| formula | method | remark | energy of substitutional Te above the most favourable Te configuration there [eV] | energy of the Te_Rh–v_Rh pair above the most favourable Te configuration there [eV] |
|---|---|---|---|---|
| volume diffusion of Te in fcc Rh | DFT-r2SCAN | this method missed its lab check | 0.00 | 1.23 |